Simulation summary

Calculations on Ge2SbGaTe5 (P3m1, No. 156) (+0.75% (0001) biaxial strain) with rev-vdW-DF2 yield an a-axis length of 4.223 Å, a lattice constant c of 16.64 Å, a density of 6.298 g/cm^3, a mean nearest-neighbour (NN) spacing of 2.935 Å, a d_min(Sb–first shell) of 3.008 Å and a largest Sb–ligand distance in the first coordination shell of 3.193 Å.

Calculations on the strontium rhodium oxide Sr2RhO4 (I4/mmm, No. 139) with PBEsol yield an a-axis length of 3.870 Å, a lattice constant c of 12.56 Å, a density of 6.040 g/cm^3 and a mean nearest-neighbour (NN) spacing of 2.101 Å. Experimentally, it has a = 3.85, c = 12.9 Å (K2NiF4 type, sample not phase-pure, X-ray diffraction).